Simulation summary

According to HSE06, CsAlS2 (space group C2/c) has a Debye temperature derived from elastic moduli of 170.0 K.
At the r²SCAN level, CaCrBr<sub>6</sub> (space group R-3, No. 148) shows a Debye temperature derived from elastic moduli of 179.8 K.
According to r²SCAN, Mg<sub>4</sub>La<sub>2</sub>PtZn (space group Amm2, No. 38) has a Debye temperature derived from elastic moduli of 254.9 K.
At the PBEsol level, LiZn2GaO4 (space group I-42m) shows a Debye temperature derived from elastic moduli of 435.0 K.